B1 MgO, Hf-on-Mg substitution, lowest-energy structure taken separately for each charge by HSE06 (remark: the supercell may bias an open shell's anisotropy; a charge isn't stable at this strain; not checked against measurements) → change in formation energy at +2% biaxial strain in the (001) plane in the most favourable orientation (charge 0) -269 meV